Crystal & Symmetry & System & Method & Remark & Heat of formation [eV per atom] & experiment \\
\hline
La$_4$Y$_2$O$_9$ & R3, no. 146 & - & r2SCAN meta-GGA & doubtful: it includes the strain energy of another functional's geometry & -3.7 & - \\
In4SSeTe4 & C2/m, no. 12 & - & SevenNet-l3i5 (machine-learned potential) & doubtful: it includes the strain energy of another functional's geometry & -0.3 & - \\
HfPtSe$_4$ & P2/m, no. 10 & - & DFT (PBE) & doubtful: it includes the strain energy of another functional's geometry & -0.8 & - \\
rock-salt vanadium nitride & Fm$\bar{3}$m, no. 225 & - & SevenNet-l3i5 (machine-learned potential) & - & -1.0 & formation enthalpy = -217 kJ/mol, or -1.12 eV/atom (cubic) \\
aluminum tantalate & P$\bar{4}$m2, no. 115 & - & DFT (PBEsol) & - & -2.8 & - \\
NaLiLa$_2$Se$_4$ & P4/mmm, no. 123 & - & DFT-LDA & doubtful: it includes the strain energy of another functional's geometry & -1.6 & - \\
NiCu$_2$ & Immm, no. 71 & - & DFT (PBEsol) & - & 0.0 & - \\
Zn$_2$SeTe & Pm, no. 6 & 56% unlike-species pairs, Pm ordering & DFT (PBEsol) & - & -0.5 & - \\